formula & space group & method & result & measured \\
\hline
SBr3 & Pm-3m & r2SCAN+D4 & net magnetic moment μ 0.00 μB per atom & - \\
Cs2U2O7 & C2/m & r2SCAN+U & ρ 6.48 g/cm3 & - \\
orthorhombic Pt$_3$Mn$_2$TiSb$_3$ & #44 & r2SCAN & formation enthalpy -0.72 eV/atom & - \\
Rh3Be4 & C2/m & r2SCAN & net magnetic moment μ 0.00 μB per atom & - \\
tetragonal Tl$_2$HfCl$_6$ (thallium hafnium chloride) & #87 & PBE & formation enthalpy -1.58 eV/atom & - \\
triclinic (H$_3$O)K$_2$(HSO$_4$)(SO$_4$)·H$_2$O & #1 & r2SCAN & average volume per atom 14.1 A^3/atom & - \\
NiAs-type BiRh & - & r2SCAN & ρ 12.32 g/cm3; energy above the convex hull of competing phases -27 meV atom⁻¹; cohesive energy (E$_{coh}$) 4.05 eV/atom; DOS at E$_F$ 0.59 per eV per atom & density = 12.65 g/cm³ (pycnometric) \\
LiRe2O6 & P42/mnm & r2SCAN & ρ 8.68 g/cm3; cohesive energy (E$_{coh}$) 5.53 eV/atom; DOS at E$_F$ 0.358 per eV per atom & - \\